First-principles data

| compound | space group | system | functional | volume per atom [Å^3/atom] |
|---|---|---|---|---|
| inverse spinel MgGa2O4 | Imma | +2.25% uniaxial strain along [001] | GFN1-xTB (tight binding) | 10.7 |